Simulation summary

1. ordered YSc0.5In0.5N2 (space group R3m, no. 160): r2SCAN calculated maximum gap around the Fermi energy 1.233 eV, calculated E_LUMO − E_HOMO 1.233 eV